DFT results

## Mg<sub>3</sub>Sn<sub>2</sub>ZnO<sub>6</sub> [Pm], antimony substitutional on tin (site 1 of 2), 1/4 substitution
LDA results
remark: doubtful: it includes the strain energy of another functional's geometry
substitution energy E<sub>sub</sub>: 1.48 eV

## YInS2 [R3m]
HISS results
mean atomic volume: 26.0 Å³ per atom